{"formula": "m-Hf0.5Zr0.5O2 (011) slab in vacuum (P21/c, 8 cation layers)", "case": "alternating Hf and Zr planes, 2 H2O adsorbed per 38 Å² cell on each surface", "xc": "r2SCAN+rVV10", "remark": "not checked against measurements; sensitive to the arrangement of H", "effective coordination number in cation layer 7 (counted from the face with the higher vacuum level)": 6.7, "effective coordination number in cation layer 8 (counted from the face with the higher vacuum level)": 6.1}